First-principles data

Within ωB97X-D3(BJ), gaseous SiH2(OH) (name: dihydrido(hydroxo)silicon) is found to have a Hirshfeld charge of the silicon atom of 0.28 e, a Hirshfeld charge of each terminal hydrogen attached directly to the central silicon of -0.07 e, a charge on the hydroxy group from Hirshfeld population analysis of -0.13 e, a Hirshfeld spin population ρ_spin(Si) of 0.77, an unpaired spin population on each terminal H of the central Si from Hirshfeld analysis of 0.06 and a Hirshfeld Nα − Nβ for the hydroxo ligand of 0.10.

gaseous SiH2(OMe)⁻ (singlet, anion of: dihydrido(methoxo)silicon) was studied in ωB97X-D3(BJ), where its Hirshfeld charge of the silicon atom equals -0.28 e, its Hirshfeld charge of each terminal hydrogen attached directly to the central silicon equals -0.17 e and its Hirshfeld charge on the methoxy ligand equals -0.38 e.